First-principles data

Calculations on an H atom (neighbours In at 1.77 Å (which has 5 O); nearest O at 2.44 and 2.62 Å) at an O vacancy holding one H (charge 0; as H on metal; the missing O was bonded to 1 In, 1 Ga and 2 Zn; nearest metals Ga at 1.8 Å, Zn at 2.1 Å, In at 2.4 Å, Zn at 2.5 Å and Ga at 3.5 Å) in a-InGaZnO4 cooled at a rate of 3 × 10¹² K/s with LAK on r2SCAN geometries (remark: a learned potential made the glass; it may ionize in a larger cell; this form is never the stable one in HSE06) yield a net s spin on the atom (in its PAW sphere) of 0.018 electrons.